diffusion of W along the Σ9 (221)[1-10] symmetric tilt grain boundary of fcc Ir
functional: DFT (r2SCAN)
remark: this method missed its lab check
energy barrier for migration along [1-10] of the pair formed by W on an Ir site and an Ir vacancy: 2.19 eV
energy barrier for migration along [11-4] of the pair formed by W on an Ir site and an Ir vacancy: 2.30 eV
diffusion barrier of the W interstitial or interstitialcy along [1-10]: 1.68 eV
diffusion barrier of the W interstitial or interstitialcy along [11-4]: 2.16 eV